DFT results

crystal, symmetry, case, functional, remark, substitutional energy [eV]
Hf2Nb2TiC5, R3m, "tungsten atom occupying a titanium lattice site, 1 in 4", DFT-HSE06, -, 1.83
ordered TaW0.5Mo0.5, F-43m, "niobium atom occupying a molybdenum lattice site, 1 in 8", DFT-r2SCAN, -, 0.19
anti-CdI2-type Ti2O, -, "silver atom occupying a titanium lattice site, 1 in 18", AM05, doubtful: it includes the strain energy of another functional's geometry, 2.64
Ge2SbS3, P-1, "selenium atom occupying an antimony lattice site, 1 in 6", r²SCAN+rVV10, -, 0.74
TiCuAl, I4mm, "Ag substituting for Cu, 1 in 9", r²SCAN+rVV10, -, 0.60
cinnabar-type HgTe, -, "calcium atom occupying a mercury lattice site, 1 in 12", DFT-r2SCAN, -, -2.80
LaRuGe3, I4mm, "arsenic atom occupying a germanium lattice site (5-fold site), 1 in 15", DFT-r2SCAN, -, -0.55
ordered In0.25Al0.75P, Pm, "boron atom occupying an aluminum lattice site (site 2 of 3), 1 in 12", vdW-DF2, doubtful: it includes the strain energy of another functional's geometry, 2.22
Ca5GaGe2, I4/mcm, "tin atom occupying a gallium lattice site, 1 in 4", DFT-PBEsol, -, -1.19
V7Rh, Im-3m, "copper atom occupying a rhodium lattice site, 1 in 4", MACE-MPA-0 (machine-learned potential), -, 1.60
Ga5N2As2Sb, R3m, "tin atom occupying an arsenic lattice site (site 1 of 2), 1 in 8", DFT-HSE06, doubtful: it includes the strain energy of another functional's geometry, 2.01
ordered ZnS0.75Se0.25, P63mc, "bromine atom occupying a selenium lattice site, 1 in 6", DFT-PBEsol, -, 1.58
Sr2ZnO3, Immm, "phosphorus atom occupying an oxygen lattice site (next to 1 Zn), 1 in 15", DFT-PBEsol, -, 5.36
Ti2Nb4CN5, P1, "P substituting for N (site 1 of 5), 1 in 15", DFT-r2SCAN, -, 2.93
calcium titanate-type MgAl2O4, -, "rhodium atom occupying an aluminum lattice site, 1 in 12", DFT-HSE06, doubtful: it includes the strain energy of another functional's geometry, 5.80
tetragonal AgInSe2, -, "thallium atom occupying an indium lattice site, 1 in 8", WC, doubtful: it includes the strain energy of another functional's geometry, 0.93